Computed values

compound, symmetry, functional, VBM-referenced Fermi energy at the hole-doping limit [eV]
PbGe(BO3)2, R-3, "the study of doping limits (r2SCAN, against HSE06's band edges)", 1.03